First-principles data

NbO4Ti in I-4m2 | r²SCAN+U | net magnetization: 0.1 μB/atom
F8HgLi2Na in P2/m | r²SCAN | net magnetization: 0.0 μB/atom
Y2P in R-3m | r²SCAN+rVV10 | net magnetization: 0.0 μB/atom
Ag2Cl8CuRb3 in C2/m | r²SCAN+rVV10 | net magnetization: 0.0 μB/atom